We ran PBEsol ΔSCF on r²SCAN+rVV10 geometries on a surface Al atom (bonded to 6 Ru and 3 Al, and to F of the adsorbate; level with the adsorbate-free surface's top heavy atom) beside reacted CF2 (split into CF (on Ru) and F (on Al)) on pristine RuAl(110) (coverage 1.00 per nm²) (remark: its lab check passed, but had no case like this; its calibration, in a metal, may not carry over; other products may be lower) and found that its Al 2p3/2 binding energy (referenced to the Fermi level, calibrated to one measured line) is 72.71 eV.
When the reaction [C5H7O2]* + Hf(MeCp)2Me(OMe) → Me* + [C5H7O2]Hf(MeCp)2(OMe) (Hf(MeCp)2Me(OMe) = methoxo(methyl)bis(methylcyclopentadienyl)hafnium) at a full inhibitor layer of acetylacetone (enol) (bound by Hacac + NH2* → C5H7O2* + NH3; 3.4 per nm²) on amorphous Si3N4 surface with 4.3 NH2 nm⁻² and 4.3 NH nm⁻² (1.16 nm² cell) is calculated with r²SCAN+rVV10 (remark: not checked against measurements; from a constrained structure, not a true saddle; its edge-sharing tetrahedra may be unusually reactive; one patch of a glass that a learned potential made; the slab has a lower form), the apparent barrier (transition state vs. separated reactants) is 5.14 eV and the activation barrier from the adsorbed state is 5.94 eV.
We ran PBE0-D3(BJ) on r²SCAN+rVV10 geometries on the reaction P-O + NH3 → P-NH2 + H-O of one molecule with one P-O bond in borophosphosilicate glass with three B and two P to 14 Si (modelled as Si28B6P4O75) (mean over 3 typical bonds) (remark: barely checked against measurements; the glass is a bond-switching model; probably about 0.2 eV too low, to judge by coupled cluster on molecules; at some sites a higher saddle may lie on the way; at some sites the H passes by way of another atom; at some sites it includes the molecule's move from another atom, where it may react more easily) and found that its activation energy E_a from the lowest-energy pre-reaction state at the bond is 2.13 eV.
When gaseous Ir(hfac)(CO)2 (name: dicarbonyl(hexafluoroacetylacetonato)iridium) is calculated with binary-encounter-Bethe (BEB) theory on Hartree-Fock orbitals with an ωB97M-V threshold (remark: not checked against measurements; Hartree-Fock's electronic state may differ from DFT's), the total electron-impact ionization cross section at 10 eV is 0.141 Å², the total electron-impact ionization cross section at 12 eV is 0.619 Å², the total electron-impact ionization cross section at 15 eV is 1.89 Å², the total electron-impact ionization cross section at 20 eV is 4.57 Å², the total electron-impact ionization cross section at 30 eV is 11.8 Å² and the total electron-impact ionization cross section at 50 eV is 20.0 Å².
We ran ωB97X-D3(BJ) on gaseous B(SH)3⁺ (doublet, cation of: tris(sulfanyl)borane) and found that its length of the shortest bond between central B and ligand S is 1.733 angstrom, its maximum B–S distance (central atom to ligand) is 1.846 angstrom, its smallest sulfur–boron–sulfur angle is 99 ° and its largest ∠S–B–S is 132 °.
We ran DFT (r2SCAN) on F-43m InAs with [Al_In] = 1.1×10²¹ cm⁻³ (6.25% of In sites) (periodic array of neutral dopants, at the undoped r2SCAN+rVV10 lattice, no spin-orbit coupling) (remark: not checked against measurements) and found that its calculated intrinsic band gap of the host material is 0.128 eV and its calculated bandgap from the top of the filled bands to the bottom of the empty bands in the doped cell, on the sampled k-mesh is 0.192 eV.
When Ge (Fd-3m) doped with 1.56 at.% substitutional C (6.8×10²⁰ cm⁻³) (periodic array of neutral dopants, at the undoped r2SCAN lattice, no spin-orbit coupling, conduction band edge taken at L) is calculated with DFT (r2SCAN) (remark: not checked against measurements; the doped cell is a semimetal), the position of the Γ conduction-band minimum relative to E_c before doping is -0.061 eV, the energy of the Δ valley (0.81 of the way from Γ to X) above the conduction band minimum in the undoped host is 0.346 eV and the doping-induced shift of the conduction band valley at 0.81 of the way from Γ to X relative to the band edge is 0.033 eV.
When a Ga atom (bonded to 5 O at 1.85 to 2.15 Å) in low-density a-InGaZnO4 model with ρ = 4.75 g·cm⁻³ (defect-free, quenched sample 8) is calculated with LAK on r²SCAN geometries (remark: such values missed their lab check; a learned potential made the glass), the nuclear quadrupole coupling constant C_Q of ⁷¹Ga is -24.3 MHz.
We ran DFT (PBEsol) on one Cu adatom on Cu(100) with substitutional Cr at x = 0.25 in the first atomic layer (remark: the same calculation in r2SCAN+rVV10 missed its lab check on metal adatoms; the added element's arrangement is assumed) and found that its ΔE_ads from the free atom (negative = exothermic) is -3.435 eV.
We ran r²SCAN+rVV10 on polar orthorhombic (Pca21) ZrO2 with Sc on 12.5% of the cation sites and Ta on 12.5% of the cation sites (stress-free, one quasi-random Zr24Sc4Ta4O64 cell, uniform polarization reversal through the tetragonal structure) (remark: this method missed its lab check; real films switch at far lower fields) and found that its intrinsic coercive field for forward switching, from the steepest slope of the energy path is 10.4 MV/cm and its intrinsic coercive field from the maximum slope of the switching path, backward is 13.4 MV/cm.
We ran r²SCAN+rVV10 on tetragonal (P42/nmc) ZrO2 with N on 3.12% of the anion sites and H on 3.12% of the anion sites (stress-free, Zr32O60N2H2 cell) and found that its calculated density is 6.063 g/cc and its effective frequency of the polar phonons is 226 cm⁻¹.
When the reaction MoCp2H2 → C10H11Mo* + H* (by C-H scission; MoCp2H2 = bis(cyclopentadienyl)dihydridomolybdenum) at a full inhibitor layer of butanethiol (bound by BuSH → C4H9S* + ½ H2; 5.9 per nm²), less one molecule per cell, on clean (110) surface of molybdenum (1.54 nm² cell) is calculated with r²SCAN+rVV10 (remark: the inhibitors move aside, over an unknown barrier), the reacting C···H separation at the transition state is 1.39 angstrom, the reacting H···Mo separation at the transition state is 2.26 angstrom and the reacting C···Mo separation at the transition state is 3.67 angstrom.
We ran harmonic transition-state theory on r²SCAN+rVV10//rev-vdW-DF2 on the reaction Ru(acac)2(CO)2* → Ru(CH3C(O)CHC(CH2)O)(acac)(CO)2* + H* on Ru(0001) (acac: acetylacetonate) (remark: the same calculation in rev-vdW-DF2 missed its lab check on barriers) and found that its log₁₀ of the forward rate constant k_f (s⁻¹) at 200 °C is 13.0, its log₁₀ of the forward rate constant k_f (s⁻¹) at 300 °C is 13.1, its log₁₀ of the forward rate constant k_f (s⁻¹) at 400 °C is 13.1, its log10(k_rev/s⁻¹) at 300 °C, per site at unit coverages is -3.6 and its log10 of the reaction probability per gas-surface collision at 300 °C is 0.0.
When the first transition state in the aqueous cleavage of the Si-N bond of SiH(NH2)2-NHSiH3 (a cluster model of hydrogen-rich nitride or polysilazane) by F⁻ (3 further explicit waters, etchant at 1 mol/L, associative path; at this point: Si-F forms) is calculated with ωB97M-V/SMD//B3LYP-D4, the Wiberg bond order (WBO) of the silicon–nitrogen bond to the leaving group is 0.76, the IAO partial charge of the central Si is 1.49 e, the intrinsic atomic orbital (IAO) charge of the departing nitrogen is -1.19 e and the Wiberg index for the partially formed Si-F bond is 0.13.
We ran rev-vdW-DF2 on surface-bound SiBr2Cl on silicon-terminated tetragonal WSi2(112) (remark: this method missed its lab check) and found that its formation energy ΔE_f with respect to gaseous HCl, SiH4, HBr and H2 is -3.59 eV.
We ran a collision-limit estimate on CCSD(T)//PBE0-D3(BJ) on the gas-phase reaction GaMe2(StBu) → GaMe2 + StBu (remark: not checked against measurements) and found that its upper bound on log10(k∞/s⁻¹) at 200 °C is -20.1, its upper bound on log10(k∞/s⁻¹) at 300 °C is -13.2 and its upper bound on log10(k∞/s⁻¹) at 400 °C is -8.4.